Calculated properties

InNbS2 (indium niobium sulfide) (space group P-6m2) by r²SCAN+rVV10 -> ρ 5.72 g/cm³, energy relative to competing phases 31 meV per atom, cohesive energy (E_coh) 4.92 eV atom⁻¹, electronic density of states at the Fermi level N(E_F) 0.31 per eV per atom
Y3Al intermetallic (space group P6_3/mmc) by DFT (r2SCAN) (remark: the magnetic order is undecided) -> net magnetic moment μ 0.34 μ_B/atom
Li3VO4 (space group Pmn21), (010) surface by r²SCAN+rVV10 -> ionisation energy 6.53 eV
ordered Ba1.5Sr0.5MgSi2O7 (space group Cm) by DFT (r2SCAN) -> r2SCAN Boltzmann-transport lattice thermal conductivity κ_l along the best-conducting direction at 300 K 3.07 W m⁻¹ K⁻¹
ThCr2Si2-type LaCo2Si2 (space group I4/mmm) by DFT (r2SCAN) -> maximum local magnetic moment 0.78 μB, μ_0M 0.00 T, magnitude of the spin polarisation P at the Fermi energy 0.00 %, energy of the lowest non-ferromagnetic order relative to the ferromagnetic state -12 meV per magnetic atom
SrCdS2 (strontium cadmium sulfide) (space group Pnma) by DFT (r2SCAN) -> average volume per atom 24.5 Å³ per atom
ordered Ta0.75Nb0.25C(010) surface (space group Cmmm) by DFT (r2SCAN) -> E_surf 1.61 J m⁻²
LaScTeO6 (space group P-31c) by DFT (r2SCAN) -> ρ 5.33 g/cm³, energy relative to competing phases 7 meV per atom, cohesive energy (E_coh) 5.74 eV atom⁻¹
CaCuV2O7 (calcium copper vanadium oxide) (space group P2/c) by r²SCAN+U -> ΔE_f -2.35 eV atom⁻¹
GdRuSb2 (gadolinium ruthenium antimonide) (space group P4/nmm) by r²SCAN+DMFT at 600 K with a fixed double counting (remark: with mostly assumed scattering) -> paramagnetic DMFT electronic thermal conductivity at 600 K 39.1 W m⁻¹ K⁻¹
La2RhCu (space group P21/m) by DFT (r2SCAN) -> average volume per atom 24.4 Å³ per atom
ErNi2Si2 (erbium nickel silicide) (space group I4/mmm), (103) face, spin-paired calculation by DFT (r2SCAN) -> work function φ 4.23 eV
LiAlGeTe4 (space group I-4) by DFT (r2SCAN) -> average volume per atom 32.9 Å³ per atom
Sc4ZrN4 (space group I4/m) by DFT (r2SCAN) -> K_0 177 GPa
Ge(NH2)2F2 (space group C2/m) by BSE on r²SCAN -> nitrogen K-edge XANES linear dichroic signal 7.40 Mb, BSE core-exciton binding energy of the first N K-edge peak 1.7 eV
Hf2MoCr3 intermetallic (space group R-3m) by optB88-vdW -> ΔE_f -0.10 eV atom⁻¹